Computed values

With HSE03, we obtain for the Pd6CuAl2(001) surface in Fmmm, No. 69 (12.1 Å slab) a work function Φ of 4.70 eV. With optB88-vdW, we obtain for the Ag2Cu3In(010) surface in Cm, No. 8 (9.1 Å slab) a work function Φ of 4.12 eV. Calculations on the AuZn5(10-10) surface in P-62m, No. 189 (12.4 Å slab) with DFT (r2SCAN) yield a work function Φ of 3.89 eV. Calculations on the NbTi2C3(10-10) surface in P-3m1, No. 164 (8.0 Å slab) with rev-vdW-DF2 yield a work function Φ of 4.20 eV. With HISS, we obtain for the (001) surface of MgRh2Si in Cmcm (7.0 Å film) a work function Φ of 3.77 eV. Calculations on the BaPd2Ga(10-10) surface in P63/mmc, No. 194 (7.6 Å slab) with DFT (r2SCAN) yield a work function Φ of 3.04 eV. With hybrid DFT (HSE06), we obtain for a (110) film of IrNiCuAl (about 8 Å thick) a work function Φ of 4.85 eV. With mBEEF, we obtain for the TiRh6Al5(010) surface in Cmmm, No. 65 (6.3 Å slab) a work function Φ of 4.93 eV.